{"compound": "amorphous HfO2 with 6.7 OH per nm²", "system": "reaction O-H* + ZnEt2 → O-ZnEt* + C2H6 (ZnEt2 = diethylzinc) at a full inhibitor layer of aniline (bound by aniline + OH* → C6H6N* + H2O; 4.2 per nm²), less one molecule per cell,, 1.19 nm² cell", "method": "ωB97M-V//r2SCAN+rVV10", "remark": "not checked against measurements; one patch of a glass that a learned potential made", "saddle-point energy relative to the isolated reactants [eV]": -0.19, "barrier height measured from the adsorbed state [eV]": 0.70, "ΔE_TS = E_TS(with inhibitor) − E_TS(without inhibitor), best site on each surface [eV]": 0.08, "reaction energy before product desorption, relative to the separated reactants [eV]": -1.88, "E(separated products) − E(separated reactants) [eV]": -1.71}
{"compound": "TiN(100) (clean surface)", "system": "reaction Mo(CO)6 → Mo(CO)5* + CO* at a full inhibitor layer of acetylacetone (enol) (bound by Hacac → C5H7O2* + ½ H2; 3.4 per nm²), 1.78 nm² surface unit cell", "method": "rev-vdW-DF2//r2SCAN+rVV10", "remark": "not checked against measurements", "saddle-point energy relative to the isolated reactants [eV]": 1.44, "ΔE_TS = E_TS(with inhibitor) − E_TS(without inhibitor), best site on each surface [eV]": 2.01, "reaction energy before product desorption, relative to the separated reactants [eV]": 1.19}
{"compound": "OCH₃-terminated α-cristobalite SiO₂(101) (4.9 OCH₃/nm²)", "system": "reaction Mo(CO)6 → Mo(CO)5* + CO, 1.63 nm² surface unit cell", "method": "r2SCAN+rVV10", "remark": "this method missed its lab check on barriers", "saddle-point energy relative to the isolated reactants [eV]": 0.81}